DFT results

According to GGA-PBEsol, orthorhombic SnHf3C [Cmcm] has a bulk modulus of 146 GPa.
According to r²SCAN+U, cubic Fe5La3O12 [Ia-3d] has a bulk modulus of 151 GPa.